orthorhombic TaO2I [Cmcm], spin-restricted
functional: r²SCAN+rVV10
calculated density: 6.79 g/cm^3
cohesive energy: 6.19 eV per atom

monoclinic Ti4Be16Pb4SrO29 [Cm]
functional: r2SCAN meta-GGA
calculated density: 5.64 g/cm^3
energy above the convex hull of competing phases: 52 meV per atom
cohesive energy: 6.03 eV per atom

orthorhombic NaBO2 [Pnma]
functional: r2SCAN meta-GGA
calculated density: 2.42 g/cm^3
energy above the convex hull of competing phases: 43 meV per atom
cohesive energy: 5.63 eV per atom
experiment: NaBO2 (hexagonal, R-3c): density = 2.464 g/cm³

MgCu2-type Al2Sr
functional: r2SCAN meta-GGA
calculated density: 3.34 g/cm^3
energy above the convex hull of competing phases: 16 meV per atom
cohesive energy: 3.28 eV per atom
N(E_F): 0.44 per eV per atom
experiment: Al2Sr (orthorhombic, Imma): density = 3.12 g/cm³

Ba2TaSbO6 [R3]
functional: r2SCAN meta-GGA
calculated density: 6.93 g/cm^3
cohesive energy: 5.87 eV per atom

cubic AuPtSc2 [Fm-3m]
functional: r2SCAN meta-GGA
calculated density: 10.81 g/cm^3
energy above the convex hull of competing phases: 18 meV per atom
cohesive energy: 5.36 eV per atom
N(E_F): 0.61 per eV per atom

cubic CdPtSc2 [Fm-3m]
functional: r2SCAN meta-GGA
calculated density: 8.53 g/cm^3
energy above the convex hull of competing phases: 61 meV per atom
cohesive energy: 4.49 eV per atom
N(E_F): 0.55 per eV per atom

La2ScMg [Fm-3m]
functional: DFT (PBEsol)
calculated density: 4.90 g/cm^3
N(E_F): 1.16 per eV per atom

orthorhombic SnHfS3 [Pnma]
functional: r2SCAN meta-GGA
calculated density: 5.29 g/cm^3
energy above the convex hull of competing phases: -15 meV per atom
cohesive energy: 4.99 eV per atom
experiment: density = 5.578 g/cm³ (orthorhombic, calculated from X-ray cell)

tetragonal Be2AuTi2 [P4/mbm]
functional: r2SCAN meta-GGA
calculated density: 7.82 g/cm^3
energy above the convex hull of competing phases: -40 meV per atom
cohesive energy: 4.45 eV per atom
N(E_F): 0.43 per eV per atom

hexagonal AgCsTe [P6_3/mmc]
functional: r2SCAN meta-GGA
calculated density: 5.39 g/cm^3
energy above the convex hull of competing phases: -47 meV per atom
cohesive energy: 2.73 eV per atom

trigonal Rh9ThY2H3 [P-3m1]
functional: r2SCAN meta-GGA
calculated density: 10.88 g/cm^3
energy above the convex hull of competing phases: 25 meV per atom
cohesive energy: 5.23 eV per atom
N(E_F): 0.61 per eV per atom

orthorhombic AlMgSi [Pnma]
functional: DFT (PBEsol)
calculated density: 2.51 g/cm^3
N(E_F): 0.28 per eV per atom

orthorhombic KTe3 [Pmmn]
functional: r²SCAN+rVV10
calculated density: 4.79 g/cm^3
cohesive energy: 2.55 eV per atom
N(E_F): 0.361 per eV per atom

perovskite ZrCaS3 [Pnma]
functional: r²SCAN+rVV10
calculated density: 3.44 g/cm^3
energy above the convex hull of competing phases: 19 meV per atom
cohesive energy: 5.54 eV per atom

TeO2 [P41212]
functional: r²SCAN+rVV10
calculated density: 5.24 g/cm^3
energy above the convex hull of competing phases: 19 meV per atom
cohesive energy: 3.84 eV per atom
experiment: density = 6.018 g/cm³ (paratellurite, X-ray), cohesive energy = 3.57 eV per atom (heats of formation)